Calculated properties

Q: What does PBEsol give for a sheet of NbTeSe?
A: The formation energy is -0.64 eV per atom.

Q: What does PBE give for ordered In₀.₁₂₅Al₀.₈₇₅P (space group R3m) (remark: doubtful: it includes the strain energy of another functional's geometry)?
A: The formation energy is -0.57 eV per atom.

Q: What does PBE give for hexagonal Ni₂In (space group P6₃/mmc)?
A: The formation energy is 0.00 eV per atom.

Q: What does rev-vdW-DF2 give for In₃Ge₂ (space group R3̄m) (remark: doubtful: it includes the strain energy of another functional's geometry)?
A: The formation energy is 0.15 eV per atom.

Task: estimate the PET-OMat-S (machine-learned potential) result for Cd₆HgTe₇ (space group R3m).
Answer: formation energy -0.42 eV per atom

Task: estimate the MACE-MPA-0 (machine-learned potential) result for Fe₄Co₃Pt (space group Cmmm).
Answer: formation energy -0.06 eV per atom

Task: estimate the PBEsol result for Zn₂TiGeO₆ (space group R3).
Answer: formation energy -2.05 eV per atom

Q: What does LDA give for MoSn4S10 (space group P-3m1) (remark: doubtful: it includes the strain energy of another functional's geometry)?
A: The formation energy is -0.49 eV per atom.

Q: What does PBEsol give for ordered Nb₁.₅Ta₁.₅Al (space group Pmm2)?
A: The formation energy is -0.15 eV per atom.

Q: What does PBE give for CoAuSi₂ (space group Pmn2₁)?
A: The formation energy is -0.13 eV per atom.

Task: estimate the LDA result for TiAs (space group P6₃/mmc).
Answer: formation energy -1.05 eV per atom

In experiments on SiC (phase not stated), the formation enthalpy is -65.3 kJ/mol, or -0.338 eV/atom (298 K).
Q: What does rSCAN give for wurtzite SiC (initial structure: wurtzite) (remark: doubtful: it includes the strain energy of another functional's geometry)?
A: The formation energy is -0.35 eV per atom.